Computed values

* K2Ti4O9 (C2/m), at 16 GPa: HSE06 distance from titanium to the furthest atom in its first coordination sphere 2.196 Å, ΔV/V_0 -14.52 %
* Ti2CrCN2 (Fmm2), at 4 GPa: r2SCAN distance from titanium to the furthest atom in its first coordination sphere 2.169 Å, ΔV/V_0 -1.368 %
* gamma-Ti3O5, -1.2% uniaxial strain along [100]: r2SCAN distance from titanium to the furthest atom in its first coordination sphere 2.156 Å, average transverse strain 0.393 %
* TiMnTe4 (No. 12), at 2 GPa: r2SCAN+rVV10 distance from titanium to the furthest atom in its first coordination sphere 2.743 Å, ΔV/V_0 -5.257 %